DFT results

Calculations on an O atom (bonded to 4 Ga; 2.76 Å from the defect) at interstitial H (charge +1; as a hydroxyl; nearest metals Ga at 2.3 Å, Ga at 2.4 Å, Ga at 2.5 Å, Ga at 2.6 Å and Ga at 3.4 Å) in amorphous Ga-Zn oxide (Ga:Zn = 5:1) with LAK on r²SCAN geometries (remark: such values missed their lab check; a learned potential made the glass; includes a lasting rearrangement of the glass) yield a ¹⁷O quadrupolar coupling constant C_Q of 1.89 MHz.